Computed values

## Cd$_{3}$PbSn$_{2}$Se$_{4}$Te$_{2}$ [C2, monoclinic]
PET-OMat-S (machine-learned potential) results
remark: doubtful: the cell and its end members may not have kept one structure
mixing energy relative to Pb$_{2}$SnSe$_{2}$Te and Cd$_{2}$SnSe$_{2}$Te in the Immm structure: 6.311 meV atom⁻¹